GdZnSi (P-6m2); PBEsol; magnetic moment 2.4 μB/atom
K2LiSb (Cmcm); PET-MAD-S 1.6 (machine-learned potential); volume per atom 36 Å³ per atom